With HSE06, we obtain for the (100) tetragonal Pt₅Ir₄ surface in I4/mmm, tetragonal (t_film = 8.2 Å) a calculated E_gap of 0.00 eV.